Computed values

formula	symmetry	system	method	remark	result
HCHO* → HCO* + H* step on iridium(111) carrying 2.5 preadsorbed N,N'-dimethylacetamidinate (Me-amd) ligands per nm²	-	1.61 nm² cell, Me-amd: N,N'-dimethylacetamidinate	RPBE//rev-vdW-DF2	the clean surface's value is doubtful; the clean surface's cell may differ in width	ETS(covered) − ETS(clean), both relative to the gas phase -0.04 eV
zinc blende GaAs	-	palladium substitutional on gallium, charge 0, spin 3/2, about Td symmetry, nucleus: Pd with 4 As at 2.45 to 2.46 Å, part of the defect and with the most spin	r2SCAN on HSE06 geometries	transition-metal guests' couplings missed their lab check; the ground state is unsure; the orbital term is left out, and may be large	¹⁰⁵Pd axial hyperfine constant b (with A∥ = a + 2b) 0.00 MHz
diamond (C)	-	substitutional beryllium atom neighboring a substitutional magnesium atom, global-minimum configuration found for each charge state	HSE	-	acceptor ionization energy (0/-) 2.31 eV; pressure coefficient of the (0/-1) charge transition level with respect to the valence band edge 2 meV/GPa; ∂(E_CBM − ε(0/-1))/∂P 4 meV/GPa
wurtzite AlN	-	zinc substitutional on aluminum neighboring a zirconium substitutional on aluminum, charge -1, spin 1/2, about Cs symmetry, nucleus: Al with 4 N at 1.84 to 1.90 Å, 3.26 Å from the atom with the most spin, mean of 2 alike	r2SCAN on HSE06 geometries	-	spin density integrated over the atom's Voronoi cell 0.008 electrons
am-InGaZnO4	-	O atom (bonded to 1 In, 2 Ga and 1 Zn; to 2 Ga and 1 Zn without the defect; 2.47 Å from the defect) at an O vacancy with one H 2.2 Å away (charge -1; as H on metal; the missing O was bonded to 1 Ga and 2 Zn; the metals nearest to the vacant site are Zn at 1.6 Å, Ga at 1.7 Å, Zn at 1.7 Å, Zn at 2.7 Å and Zn at 3.3 Å)	r²SCAN	not checked against measurements; a learned potential made the glass; it may ionize in a larger cell; metals trap two of the electrons, and in HSE06 such forms are almost never as stable as charge +1; without the cell's charged background, about 0.2 eV higher per unit of positive charge; with the core hole its sign may differ	O 1s BE shift (initial state only) vs. mean O BE of the defect-free film 0.56 eV; ΔEB(O 1s, initial state) with respect to the same site in the defect-free cell 0.35 eV
orthorhombic Hf0.5Zr0.5O2(100) on amorphous SiO2	-	Zr atom (bonded to 6 O at 2.08 to 2.45 Å and 1 F at 2.16 Å; bonded to the added F; 1.8 Å into the orthorhombic Hf0.5Zr0.5O2 from the interface) at an O vacancy with added F (charge -1; 0.7 Å into the orthorhombic Hf0.5Zr0.5O2 from the interface) in a stack	PBEsol ΔSCF on HSE06 geometries	atoms' shifts narrowly missed their lab check; one small model of the interface; the alloy is an ordered stand-in	ΔEB(Zr 3d) relative to the mean defect-free o-Hf0.5Zr0.5O2 line -1.80 eV; ground-state part of the Zr 3d core-level binding-energy shift vs. the average line in pristine orthorhombic Hf0.5Zr0.5O2 -1.08 eV; Zr 3d core-level shift due to final-state effects, taking as reference the mean line inside the defect-free orthorhombic Hf0.5Zr0.5O2 film -0.72 eV
gas-phase ligand-exchange reaction Sn(CH3)4 + SiH2Cl2 → Sn(CH3)3Cl + SiH2ClCH3	-	-	ωB97X-D3(BJ)	-	ΔS_rxn at 298 K and 1 bar 14.3 J/(mol K); ΔZPE of reaction 1.3 kJ mol⁻¹
overall reaction TiF4 (g) + 4SiCl4 (g) + 8H2 (g) → TiSi2 (s) + 2SiF2 (g) + 16HCl (g)	-	-	ωB97M-V with measured sublimation enthalpies and rev-vdW-DF2's formation energy of the solid	this method missed its lab check	enthalpy of reaction at 298 K 13.31 eV
monoclinic HfO2	-	calcium substitutional on hafnium neighboring a niobium substitutional on hafnium, charge 0, spin 1/2, about C1 symmetry, nucleus: O with 2 Hf at 2.09 to 2.21 Å and 1 Ca at 2.27 Å, with the most spin	PBEsol on HSE06 geometries	this charge is never the stable one	a_iso(¹⁷O) -19.9 MHz; anisotropic ¹⁷O hyperfine coupling constant b (A∥ = a + 2b) -79.6 MHz; eQV_zz/h at the ¹⁷O nucleus -9.08 MHz; spin density integrated over the atom's Voronoi cell 0.549 electrons
alpha-Al2O3	R-3c	Hf on Al's site next to interstitial H, charge -1, spin 1/2, about C1 symmetry, nucleus: Al with 6 O at 1.84 to 2.00 Å, 3.45 Å from the atom with the most spin	DD-PBE0 on HSE06 geometries	-	²⁷Al quadrupolar coupling constant -5.46 MHz; spin density integrated over the atom's Voronoi cell 0.003 electrons
amorphous oxide with a metal composition of In:Ga:Zn = 5:1:6	-	In atom (with a share of the trapped electrons; neighbours O at 2.10, 2.15, 2.18 and 2.58 Å; nearest metal Zn at 2.65 Å; 4.13 Å from the defect) at interstitial H (charge -1; as a hydroxyl; nearest metals Zn at 2.5 Å, Zn at 2.6 Å, Ga at 2.6 Å, Zn at 2.7 Å and Zn at 3.0 Å)	LAK on r2SCAN geometries	such values missed their lab check, which had only other elements; a learned potential made the glass; it may ionize in a larger cell; metals trap two of the electrons, and in HSE06 such forms are almost never as stable as charge +1; includes a lasting rearrangement of the glass	¹¹⁵In quadrupolar coupling constant C_Q -286 MHz; electric-field-gradient (EFG) asymmetry η 0.61
Zr-substituted tetragonal WSi2(112) (Si-terminated, one Si → Zr, site depth 4.4 Å)	-	-	rev-vdW-DF2	-	vertical position of Zr above the clean surface's outermost atoms -3.88 Å; off-site displacement of Zr 0.53 Å; shortest Zr–W distance 2.59 Å; shortest Zr–Si distance 2.67 Å; atoms-in-molecules (AIM) charge of zirconium 1.20 e; largest shift in a host atom's position 0.57 Å
a-InZnO (In:Zn = 1:2)	-	O atom (bonded to 1 In and 3 Zn; 3.51 Å from the defect) at interstitial H (charge -1; as a hydroxyl; nearest metals Zn at 2.2 Å, Zn at 2.5 Å, Zn at 2.6 Å, In at 2.8 Å and In at 2.9 Å)	HSE06 on r2SCAN geometries	such values missed their lab check; a learned potential made the glass; it may ionize in a larger cell; metals trap two of the electrons, and in HSE06 such forms are almost never as stable as charge +1	¹⁷O C_Q -2.01 MHz
gas-phase ligand exchange Ti(N(CH3)2)3Cp + AlCl3 → Ti(N(CH3)2)3Cl + AlCpCl2	-	-	transition-state theory with Eckart tunneling on ωB97M-V//ωB97X-D3(BJ)	not checked against measurements; a lower saddle may exist; a far lower saddle may exist; the pair may be trapped as a complex; another path may be far faster	log10 of the reaction efficiency k/k_coll at 100 °C in the high-pressure limit -7.2; log10 of the reaction efficiency k/k_coll at 200 °C in the high-pressure limit -7.1; log10 of the reaction efficiency k/k_coll at 300 °C in the high-pressure limit -7.0; log10 of the reaction efficiency k/k_coll at 400 °C in the high-pressure limit -6.9
hydroxylated monoclinic ZrO2(-111), with 4.5 bridging OH per nm²	-	band of the bend of OH bonded to Hf and Zr (the higher in wavenumber of 2 such; one mode per cell) at the reacting site after the step O-H* + HfCl4 → O-HfCl3* + HCl, 1.3 nm² cell	GGA-PBEsol	not checked against measurements; the product may have lower forms; rough, from few k-points	infrared band strength per cell, summed over the two in-plane axes 85 km/mol
Ta4N5	I4/m	F trapped at a vacancy of Ta	RPBE on rescaled r2SCAN geometries	not checked against measurements	common logarithm of the vacancy content per matrix atom that puts half of the F in F–vacancy complexes at 100 °C -15.1; common logarithm of the vacancy content per matrix atom that puts half of the F in F–vacancy complexes at 400 °C -8.5; common logarithm of the vacancy content per matrix atom that puts half of the F in F–vacancy complexes at 800 °C -5.4